DFT results

r2SCAN with HSE06 band edges run on LuBiO3 in Pnma, #62, substitutional Ni impurity at the Lu site finished: transition level above valence band (+1/0) = 0.41 eV, transition level below conduction band (+1/0) = 3.55 eV, transition level above valence band (0/-1) = 0.61 eV, transition level below conduction band (0/-1) = 3.35 eV, transition level above valence band (-1/-3) = 2.95 eV, transition level below conduction band (-1/-3) = 1.01 eV
r2SCAN+U run on Na3CoO3(100) slab in P-1, #2, top layer Na, then Na and 2 O, from the bulk band edges finished: electron affinity = 0.79 eV
r2SCAN with HSE06 band edges run on Cu2ZnSiS4 (CZSiS) in Pmn2_1, #31, substitutional F impurity at the S site, lattice site 2a (0 0.36 0.87), growth environment most favourable for its incorporation finished: formation energy with Fermi level in mid gap = 1.87 eV
r2SCAN run on Hf2Ta2Al3(10-11) slab in P6/mmm, #191, top layer a half layer of Al, then Ta finished: surface energy = 2.42 J/m²
r2SCAN run on Ca5Cu6O12 in P2/c, #13 finished: energy above hull = 14 meV/atom, cohesive energy = 4.79 eV/atom, density = 4.58 g/cm³
r2SCAN+rVV10 with HSE06 band edges run on alphaII-vanadium oxyphosphate, substitutional Mo impurity at the vanadium site (remark: further charges may be stable) finished: zero phonon line (hole capture at charge 0) = 2.14 eV, relaxation energy (hole capture at charge 0) = 0.66 eV, mean phonon energy (hole capture at charge 0) = 111 meV, lower bound on the Huang Rhys factor (hole capture at charge 0) = 5.9, classical barrier to nonradiative capture (hole capture at charge 0) = 0.82 eV, emission peak if radiative (hole capture at charge 0) = 1.47 eV
r2SCAN run on Y3NiPt2Zn3(10-10) slab in P-62m, #189, top layer Pt, then Y and, on the other side, top layer Zn, then YNiZn finished: mean surface energy = 1.30 J/m², mean tensile surface stress averaged over directions = 0.4 N/m
r2SCAN run on Ti2ZnC MAX phase(0001) slab, top layer Zn, then Ti finished: work function = 4.30 eV
r2SCAN run on Sc8C4N in R-3m, #166, dilute Fe solute (remark: it replaces Sc) finished: heat of solution at saturation = 1.22 eV, change of volume = -8.2 Å³ per solute atom, solute moment = -3.0 μB
r2SCAN run on SrGe2B2O8 in Pnma, (001) surface, ending in Ge2O2 over O, from the bulk band edges finished: electron affinity = 3.17 eV
r2SCAN+U run on Ni0.75Co0.25Ta2O6 in P4_2/mnm, #136, random alloy finished: volume = 11.4 Å³ per atom
r2SCAN+rVV10 with HSE06 band edges run on chalcopyrite cadmium germanium diarsenide, Ge-site vacancy, at the allowed chemical potentials that minimize its formation energy finished: formation energy with Fermi level at valence band top (charge +2) = 1.67 eV, formation energy with Fermi level at valence band top (charge +1) = 1.88 eV, formation energy with Fermi level at valence band top (charge 0) = 1.64 eV, formation energy with Fermi level at valence band top (charge -1) = 2.49 eV, formation energy with Fermi level at valence band top (charge -2) = 3.17 eV, formation energy with Fermi level at valence band top (charge -3) = 4.09 eV